First-principles data

formula, space group, functional, remark, conduction-band effective mass [m_0]
YGaN2, P2/m, HSE, -, 0.18
RbIrTe2, P-3m1, HSE, -, 0.29
AlKS2, "I-42d, tetragonal", rev-vdW-DF2, -, 0.31
HgPb4STe4, "R3m, rhombohedral", r²SCAN, -, 0.20
Ca6Se8Zr, "Fm-3m, cubic", GGA-PBEsol, -, 0.57
AuCuIn2O4, P-6m2, TASK, -, 0.46
C5PbSi4, "I-4m2, tetragonal", GFN1-xTB (tight binding), doubtful, 0.48
ordered LiMg0.5Zn0.5Sb, "P-4m2, tetragonal", SOGGA, doubtful, 0.32
ordered Cd0.8Mg0.2S0.8Se0.2, "R3m, rhombohedral", SG4, -, 0.13
Ga2N3Sc, "Imm2, orthorhombic", r²SCAN, -, 0.30
BaFeO6SrTa, "F-43m, cubic", LDA+U, not the ground state, 0.61
Al2AsInP2, "I-4m2, tetragonal", MVS, doubtful, 0.33
BaF6Re, "R-3, rhombohedral", GGA-PBEsol, doubtful, 3.44
InSiTe4TlZn, "I222, orthorhombic", HSE, -, 0.42
TiSi3C4, P3m1, GFN1-xTB (tight binding), -, 1.77
ordered Mg0.4Zn0.6S0.2Te0.8, "R3m, rhombohedral", HISS, -, 0.24
Pt2S2Se4Zr, "C2/m, monoclinic", r2SCAN+D3(BJ), doubtful, 0.77
GeO6Pd2, "C2/m, monoclinic", LDA+U, -, 0.90
P2SrZn2, "I4/mmm, tetragonal", TM, doubtful: the gap is so narrow that the bands may be inverted, 0.29
Na2AuBr, Fm-3m, vdW-DF-cx, -, 0.25
ordered K0.5Li0.5InSe2, "I-4, tetragonal", HLE16, -, 0.47
O11Sc2Si3Sn, "P1, triclinic", r2SCAN+rVV10, -, 0.77
AgInMg2Se4, "I-42m, tetragonal", r2SCAN+D3(BJ), -, 0.17
CdZn2SeTe2, P2, GGA-PBEsol, doubtful: the gap is so narrow that the bands may be inverted, 0.05